First-principles data

When SnGeO$_{4}$ (space group I$\bar{4}$) (on the lattice of SnSiO4) is calculated with HSE06@PBE, the theoretical band-gap energy is 4.4 eV. When SbAgSn$_{2}$Al$_{2}$ (space group P$\bar{6}$m2) is calculated with PET-OMat-S (machine-learned potential), the bulk elastic modulus is 53 GPa. When FeNi$_{3}$ (space group R$\bar{3}$m) (+3% biaxial strain in the (0001) plane, other dimensions held) is calculated with PET-OMat-S (machine-learned potential), the E(ε) − E(0) is 25.21 meV atom⁻¹ and the direction-averaged in-plane stress σ$_{ip}$ (positive for tension) is 11.36 GPa. When CaCuFeF7 (space group C2/c) is calculated with PBE+U, the mean atomic volume is 14 Å^3/atom. When a sheet of FeMnBr$_{4}$ (on the lattice of MnFeCl4) is calculated with DFT-PBE, the density of states at the Fermi level is 0.859 states/eV per atom, the spin polarization around the Fermi energy is -100 % and the maximum atom-resolved spin moment is 4.463 μ_B. We ran revPBE+D3(BJ) on Sb2O3 (space group Fdd2) and found that its theoretical band-gap energy is 2.9 eV. Experimentally, Sb2O3 (senarmontite, Fd-3m) has a band gap of 4.2 eV. When TiZrHf$_{2}$O$_{8}$ (space group P$\bar{4}$2m) (+2.4% biaxial strain in the (001) plane, other dimensions held) is calculated with DFT-r2SCAN (remark: doubtful), the CBM effective mass is 2.89 m_e. When YInAlN3 (space group P21) is calculated with LDA (VWN), the theoretical band-gap energy is 2.0 eV. When Hg$_{2}$Mn$_{6}$CN (space group P4/mmm) is calculated with DFT (LDA) (remark: doubtful: it includes the strain energy of another functional's geometry), the ΔH$_{f}$ is 0.1 eV per atom. When CdSiN$_{2}$ (space group R3m) (+1% biaxial strain in the (0001) plane) is calculated with DFT-r2SCAN, the mean atomic volume is 12 Å^3/atom. We ran DFT (LDA) on ZrHfBa$_{2}$O$_{6}$ (space group P4/mmm) and found that its ΔH$_{f}$ is -3.9 eV per atom. We ran DFT-r2SCAN on GeSi3 (space group P21/m) and found that its mean atomic volume is 21 Å^3/atom.